Calculated properties

## Hf(NH3)F2* on Hf/N-terminated HfN(100)
optB88-vdW//rev-vdW-DF2 results
remark: the same calculation in rev-vdW-DF2 missed its lab check; some starts fell apart, so it may be short-lived
formation energy (against Hf(s), HF(g), NH3(g) and H2(g)): -5.62 eV